First-principles data

InGaZnO4 with an amorphous structure, O atom (bonded to 3 Ga and 1 Zn; 3.68 Å from the defect) at an O vacancy holding two H (charge 0; as two H on metals; the missing O was bonded to 2 In, 1 Ga and 1 Zn; nearest metals Ga at 2.1 Å, In at 2.2 Å, Zn at 2.3 Å, In at 2.5 Å and Zn at 3.2 Å) / LAK on r²SCAN geometries (remark: such values missed their lab check; a learned potential made the glass) / ¹⁷O NMR quadrupolar coupling parameter C_Q -3.01 MHz